First-principles data

formula; symmetry; case; functional; result
BiO6SbSr; P312; -3% uniaxial strain parallel to [11-20]; r2SCAN meta-GGA; "lattice constant a 5.454 Å; lattice constant c 5.422 Å; density 6.260 g/cm³; mean distance to the nearest neighbour 2.065 Å; shortest distance from Bi to its first shell of neighbours 2.086 Å; longest distance from Bi to its first shell of neighbours 2.109 Å"
As2Ba2Ca2O; I4/mmm; -; HSE06 hybrid DFT; bulk modulus 49 GPa